Simulation summary

compound & symmetry & method & remark & lowest ω$_{opt}$(Γ) (< 0 if imaginary) [cm⁻¹] \\
\hline
cubic CoMoTa$_{2}$ & Fm$\bar{3}$m & EAM (force field) & - & 122.5 \\
MgZnSe2 & R3m & PBEsol+D3 & - & 50.49 \\
trigonal AlGaInP$_{3}$ & P3m1 & PET-OMat-S (machine-learned potential) & - & 57.20 \\
monoclinic NiCo$_{2}$VSi$_{2}$ & P2$_{1}$/m & MACE-MPA-0 (machine-learned potential) & - & 111.9 \\
HfSnS4 & P21 & PET-OMAD-S (machine-learned potential) & - & 69.86 \\
tetragonal AgMg$_{2}$ & I4/mmm & PBEsol & - & 156.5 \\
hexagonal InNi$_{4}$Sb & P$\bar{6}$m2 & PET-OMat-S (machine-learned potential) & - & 43.52 \\
trigonal AlIn$_{2}$P$_{2}$As & P3m1 & PBEsol & - & 44.55 \\
hexagonal Cu$_{2}$ScN$_{2}$Cl & P$\bar{6}$m2 & PBEsol & - & 48.38 \\
CrMoCN & P3m1 & PBE & doubtful & 222.4 \\
trigonal SnInAg & P3m1 & PBE & - & 41.09 \\
rhombohedral GaInSSe & R3m & PBE+D3(BJ) & - & 49.73 \\
orthorhombic PdSeS & Pca2$_{1}$ & PBEsol & - & 29.57 \\
trigonal Sn$_{4}$Cu$_{3}$Co & P$\bar{3}$m1 & SevenNet-l3i5 (machine-learned potential) & - & 58.65 \\
monoclinic Hg$_{5}$SeTe$_{4}$ & Cm & MACE-MPA-0 (machine-learned potential) & - & 24.89 \\
Ti2SiGe & C2/m & PBEsol & - & 100.0 \\